| compound | method | remark | result |
|---|---|---|---|
| B diffusion along the Σ5(310)[001] symmetric tilt GB in bcc Mo | GGA-PBEsol | the same calculation in r2SCAN missed its lab check | activation energy including any defect formation (along [001]) 2.15 eV; activation energy including any defect formation (along [1-30]) 2.15 eV; activation energy in the easiest direction minus the bulk's 0.91 eV; activation energy in the easiest direction minus the bulk's, plus the segregation energy -2.50 eV |
| aluminum diffusion in the Cu lattice | r2SCAN+rVV10 | the same calculation in r2SCAN missed its lab check | activation energy including any defect formation 2.00 eV |
| O diffusion along the (21-31) twin boundary in hcp Ru | RPBE | the same calculation in r2SCAN missed its lab check | activation energy including any defect formation (along [-12-1-3]) 0.56 eV; activation energy including any defect formation (in the plane, perpendicular to [-12-1-3]) 1.59 eV; activation energy in the easiest direction minus the bulk's -0.43 eV; activation energy in the easiest direction minus the bulk's, plus the segregation energy -2.37 eV |
| phosphorus diffusion in bulk face-centered cubic rhodium | RPBE | the same calculation in r2SCAN missed its lab check | activation energy including any defect formation 1.89 eV |
| O GB diffusion in fcc Ir (along the Σ7 (321)[-111] symmetric tilt GB) | GGA-PBEsol | the same calculation in r2SCAN missed its lab check | activation energy including any defect formation (along [-111]) 0.99 eV; activation energy including any defect formation (along [1-45]) 1.55 eV; activation energy in the easiest direction minus the bulk's -1.66 eV; activation energy in the easiest direction minus the bulk's, plus the segregation energy -2.98 eV |